Calculated properties

crystal  case  method  remark  surface energy [J/m²]
Y2Ru2O7 pyrochlore  (210) face  DFT (r2SCAN)  may be polar  1.83